molecular O2 at an interstitial site in a-Ga-Zn-O (Ga:Zn atomic ratio 1:2), at the edge of a void, where it stays an S = 1 O2 molecule at net charge 0, neither O attached to a metal, electron chemical potential at the CBM, O2 gas reservoir | HISS (remark: a learned potential made the glass; not checked against measurements, and a related check on crystals missed; without dispersion; one site in one model) | charged-state formation energy (q = 0): 1.02 eV | charged-state formation energy (q = -2): -1.10 eV